tetragonal LiTbTe2 (I4_1/amd) was studied in r2SCAN+rVV10 (remark: 4f levels left out), where its computed E_gap equals 1.20 eV.
monoclinic LaAsS (P2_1/m) was studied in r2SCAN+D4, where its average volume per atom equals 24.0 Å³/atom.
Within HSE06, orthorhombic Co3SiP5 (Pmn2_1) is found to have a computed E_gap of 0.00 eV.
Within r2SCAN+rVV10, orthorhombic Ba3HBr5 (Amm2) is found to have a highest piezoelectric coupling k² for thickness-longitudinal vibration of 6.0 %, a largest d33 over all crystal orientations of 15.0 pC/N, a maximum longitudinal piezoelectric stress coefficient of 0.56 C/m², a piezoelectric voltage coefficient g33 along the direction of its maximum of 149.7 mV m/N, a hydrostatic piezoelectric strain constant of 8.2 pC/N and a maximum shear piezoelectric coefficient of 31.3 pC/N.